{"compound": "trigonal Ti3Nb2N4", "space_group": "No. 164", "method": "DFT (r2SCAN)", "net spin moment [μ_B/atom]": 0.00}
{"compound": "trigonal KNaPbCd3O6", "space_group": "No. 151", "method": "DFT (r2SCAN)", "net spin moment [μ_B/atom]": 0.00}
{"compound": "tetragonal Bi6O6TeBr4", "space_group": "No. 139", "method": "hybrid DFT (HSE06)", "net spin moment [μ_B/atom]": 0.00}
{"compound": "pyrochlore Pb2Ta2O7", "space_group": "Fd-3m", "method": "hybrid DFT (HSE06)", "net spin moment [μ_B/atom]": 0.00}